First-principles data

| crystal | space group | system | functional | remark | result |
|---|---|---|---|---|---|
| V2Pt9Au | P4/mmm | neutral Pt vacancy (site 3 of 4), 24-atom cell | v2-sregTM | doubtful | total spin magnetic moment of the cell 1.592 Bohr magnetons |
| LiVPO5 | Pnma | Mg substituting for Li, 1 in 4 | DFT-r2SCAN | - | total spin magnetic moment of the cell 5 Bohr magnetons; maximum spin magnetic moment on a single atom 1.298 Bohr magnetons |
| Ca$_{9}$Sn$_{3}$O$_{2}$ | #164 | Ga$_\text{Sn}$ defect (site 2 of 2), 1-in-6 replacement | r2SCAN+rVV10 | - | total spin magnetic moment of the cell 1 Bohr magnetons; maximum spin magnetic moment on a single atom 0.107 Bohr magnetons |
| FrAg$_{2}$CuSe$_{2}$ | #12 | Pb$_\text{Ag}$ defect, 1-in-8 replacement | r2SCAN+rVV10 | - | total spin magnetic moment of the cell 1 Bohr magnetons; maximum spin magnetic moment on a single atom 0.268 Bohr magnetons |
| MgVO$_{3}$ | #63 | Ti$_\text{V}$ defect, 1-in-6 replacement | r2SCAN+rVV10 | - | total spin magnetic moment of the cell 5 Bohr magnetons; maximum spin magnetic moment on a single atom 0.788 Bohr magnetons |
| cadmoselite (cadmium(II) selenide) | - | Ti$_\text{Cd}$ defect, x_Ti = 12.5% | DFT-r2SCAN | - | total spin magnetic moment of the cell 1.969 Bohr magnetons; maximum spin magnetic moment on a single atom 1.569 Bohr magnetons |
| cubic monocalcium silicate perovskite | #221 | Rh$_\text{Si}$ defect, 1-in-8 replacement | DFT (LDA) | - | total spin magnetic moment of the cell 1 Bohr magnetons; maximum spin magnetic moment on a single atom 0.458 Bohr magnetons |
| FrVTe2 | C2/c | Cs substituting for Fr, 25% Cs | DFT-HSE06 | - | total spin magnetic moment of the cell 8 Bohr magnetons; maximum spin magnetic moment on a single atom 2.157 Bohr magnetons |
| In$_{2}$Al$_{5}$P$_{2}$As$_{5}$ | #8 | neutral v$_\text{P}$ defect (next to 4 Al), 42 atoms per supercell | DFT-r2SCAN | - | total spin magnetic moment of the cell 1 Bohr magnetons; maximum spin magnetic moment on a single atom 0.102 Bohr magnetons |
| Sb$_{2}$AsS$_{2}$ | #12 | Fe$_\text{Sb}$ defect (3-fold site), 1-in-12 replacement | vdW-DF-cx | doubtful: the moment doesn't fit the electron count, so bands are partly filled on this k-mesh | total spin magnetic moment of the cell 4.152 Bohr magnetons; maximum spin magnetic moment on a single atom 3.322 Bohr magnetons |
| antiperovskite Ba$_{3}$SnO | #221 | Cl$_\text{O}$ defect, 1-in-8 replacement | r2SCAN+rVV10 | doubtful | total spin magnetic moment of the cell 0.000 Bohr magnetons; maximum spin magnetic moment on a single atom 0.000 Bohr magnetons |
| KO$_{2}$Cl | #63 | Te$_\text{Cl}$ defect, 1-in-8 replacement | OFR2 | - | total spin magnetic moment of the cell 1 Bohr magnetons; maximum spin magnetic moment on a single atom 0.261 Bohr magnetons |
| W$_{2}$Mo$_{3}$S$_{6}$Se$_{4}$ | #8 | neutral v$_\text{W}$ defect (next to 3 S and 3 Se), 30 atoms per supercell | rVV10 | doubtful: the moment doesn't fit the electron count, so bands are partly filled on this k-mesh | total spin magnetic moment of the cell 0.666 Bohr magnetons; maximum spin magnetic moment on a single atom 0.127 Bohr magnetons |
| half-Heusler TiPtGe | #216 | Sc$_\text{Ge}$ defect, 1-in-8 replacement | DFT-r2SCAN | - | total spin magnetic moment of the cell 1 Bohr magnetons; maximum spin magnetic moment on a single atom 0.448 Bohr magnetons |
| wolframite-type nickel(II) molybdate | - | Sb$_\text{Mo}$ defect, 1-in-4 replacement | DFT-r2SCAN | not the ground state | total spin magnetic moment of the cell 7 Bohr magnetons; maximum spin magnetic moment on a single atom 1.626 Bohr magnetons |
| Mg$_{2}$PbMnO$_{6}$ | #146 | Sb$_\text{Mg}$ defect (site 1 of 2), 1-in-8 replacement | DFT-PBEsol | doubtful: the moment doesn't fit the electron count, so bands are partly filled on this k-mesh | total spin magnetic moment of the cell 9.518 Bohr magnetons; maximum spin magnetic moment on a single atom 2.312 Bohr magnetons |
| NaO3Cl | P213 | Mg substituting for Na, 1 in 8 | r2SCAN+D4 | - | total spin magnetic moment of the cell 1 Bohr magnetons; maximum spin magnetic moment on a single atom 0.082 Bohr magnetons |
| HfSiC2 | P-4m2 | B substituting for C, 1 in 16 | PBEsol+SOC | doubtful: the moment doesn't fit the electron count, so bands are partly filled on this k-mesh | total spin magnetic moment of the cell 0.897 Bohr magnetons; maximum spin magnetic moment on a single atom 0.247 Bohr magnetons; maximum absolute m$_{orb}$ over all atomic sites 0.008 Bohr magnetons |
| gamma-dinickel orthosilicate | - | Sc$_\text{Ni}$ defect, 1-in-16 replacement | BEEF-vdW | - | total spin magnetic moment of the cell 29 Bohr magnetons; maximum spin magnetic moment on a single atom 1.567 Bohr magnetons |
| BaCo2S3 | Cmcm | Br substituting for S (4-fold site), 1 in 12 | HISS | - | total spin magnetic moment of the cell 23 Bohr magnetons; maximum spin magnetic moment on a single atom 2.478 Bohr magnetons |
| MgCdSSe | Cm | Na substituting for Mg (next to 1 S and 3 Se), 1 in 8 | DFT-PBEsol | doubtful: the moment doesn't fit the electron count, so bands are partly filled on this k-mesh | total spin magnetic moment of the cell 0.781 Bohr magnetons; maximum spin magnetic moment on a single atom 0.189 Bohr magnetons |
| TiSnS$_{4}$ | #156 | neutral v$_\text{Sn}$ defect (site 2 of 2), 36 atoms per supercell | vdW-DF-cx | doubtful: the moment doesn't fit the electron count, so bands are partly filled on this k-mesh | total spin magnetic moment of the cell 0.732 Bohr magnetons; maximum spin magnetic moment on a single atom 0.098 Bohr magnetons |
| Cd3HgZn4Te8 | R3m | V substituting for Zn (site 2 of 4), 1 in 12 | r2SCAN+D3(BJ)-ATM | - | total spin magnetic moment of the cell 3 Bohr magnetons; maximum spin magnetic moment on a single atom 2.636 Bohr magnetons |
| trirutile Ta$_{2}$VO$_{6}$ | - | Ru$_\text{V}$ defect, 1-in-4 replacement | DFT-PBEsol | not the ground state; doubtful: the moment doesn't fit the electron count, so bands are partly filled on this k-mesh | total spin magnetic moment of the cell 8.333 Bohr magnetons; maximum spin magnetic moment on a single atom 1.920 Bohr magnetons |
| K3Ta2NbO9 | Cmmm | Ti substituting for Nb, 1 in 4 | DFT-PBEsol | doubtful: the moment doesn't fit the electron count, so bands are partly filled on this k-mesh | total spin magnetic moment of the cell 0.583 Bohr magnetons; maximum spin magnetic moment on a single atom 0.024 Bohr magnetons |
| Ru5Ni3 | P3m1 | Cu substituting for Ru (site 2 of 5), 5% Cu | AM05 | doubtful | total spin magnetic moment of the cell 0.790 Bohr magnetons |
| rock-salt SnTe | Fm-3m | Ir substituting for Sn, 1 in 16 | AM05 | doubtful | total spin magnetic moment of the cell 1.002 Bohr magnetons; maximum spin magnetic moment on a single atom 0.274 Bohr magnetons |
| bismuth orthosilicate | #220 | vanadium replacing silicon, 1-in-6 replacement | BEEF-vdW | - | total spin magnetic moment of the cell 1 Bohr magnetons; maximum spin magnetic moment on a single atom 0.876 Bohr magnetons |
| beta-tungsten silicide | - | Gd$_\text{W}$ defect, 1-in-9 replacement | mBEEF | doubtful | total spin magnetic moment of the cell 7.234 Bohr magnetons; maximum spin magnetic moment on a single atom 6.898 Bohr magnetons |
| GaBiO$_{4}$ | #65 | N$_\text{O}$ defect (next to 1 Bi and 2 Ga), 1-in-16 replacement | DFT-r2SCAN | - | total spin magnetic moment of the cell 1 Bohr magnetons; maximum spin magnetic moment on a single atom 0.660 Bohr magnetons |
| MgMnC$_{2}$O$_{6}$ | #148 | F$_\text{O}$ defect, 1-in-18 replacement | DFT-r2SCAN | - | total spin magnetic moment of the cell 14 Bohr magnetons; maximum spin magnetic moment on a single atom 4.449 Bohr magnetons |
| Sr$_{8}$AuAs$_{5}$ | #82 | neutral v$_\text{As}$ defect (site 2 of 2), 28 atoms per supercell | r2SCAN+rVV10 | - | total spin magnetic moment of the cell 1 Bohr magnetons; maximum spin magnetic moment on a single atom 0.105 Bohr magnetons |